Computed values

Calculations on gaseous MnCp(CO)2(PH3)⁺ (doublet, cation of: dicarbonyl(cyclopentadienyl)(phosphine)manganese) with ωB97X-D3(BJ) yield a shortest Mn-C distance (center to ligand) of 1.878 Å, a longest Mn-C distance (center to ligand) of 2.166 Å, a Mn-P distance of 2.297 Å, a C-Mn-C angle of 87 degrees, a C-Mn-Cp angle of 123 degrees and a smallest C-Mn-P angle of 94 degrees.